Computed values

* Si(NMe2)4 adsorbed on α-cristobalite SiO2(101) with 4.9 single silanols per nm², coverage 0.61 per nm², intact: RPBE-D3//r²SCAN+rVV10 (remark: the same calculation in r2SCAN+rVV10 missed its lab check) adsorption energy, negative when adsorption is favourable -0.93 eV